Simulation summary

r2SCAN gives a two-dimensional (2D) nanosheet of Mg₂H₂O₃ in P-3m1, no. 164 (2-layer) an IP of 4.02 eV.

PBE gives a wurtzite InSb(11-20) slab (film thickness 7.0 Å) an IP of 4.90 eV. Experiment gives InSb (F-43m) an ionisation energy of 4.9 eV.

AM05 gives a wurtzite AlSb(10-10) slab (film thickness 3.8 Å) an IP of 5.04 eV. In the lab, AlSb (phase not stated) shows an ionisation energy of 5.22 eV (photothreshold).

PBE+D3(BJ) gives a two-dimensional (2D) nanosheet of ScSb₃SeTe₅ in Cm, no. 8 (1L) (remark: doubtful) an IP of 4.75 eV.

TPSS gives a CdHgTe₂(100) slab in Pmn2₁, no. 31 (film thickness 6.9 Å) an IP of 5.28 eV.

HSE06 gives a zircon-type ThSiO₄(110) slab (film thickness 7.6 Å) an IP of 8.05 eV.

HSE06@PBE gives an AlTaO₄(110) slab in I4₁md, no. 109 (film thickness 9.2 Å) an IP of 9.20 eV.

PBEsol gives the (010) surface of SbPO4 in P21/m (18.2 Å film) an IP of 6.79 eV.

r2SCAN predicts that a CuGaSSe(010) slab in Cc, no. 9 (film thickness 3.9 Å) has an IP of 5.82 eV.

PBEsol gives a BaZnAsF(100) slab in P4/nmm, no. 129 (film thickness 6.3 Å) an IP of 3.50 eV.

vdW-DF-C09 gives a Pb₅S₄Se(100) slab in I4/mmm, no. 139 (film thickness 4.2 Å) an IP of 4.77 eV.

PBE+D3(BJ) predicts that the (100) surface of Ga4AlAs5 in Imm2 (6.0 Å film) has an IP of 4.95 eV.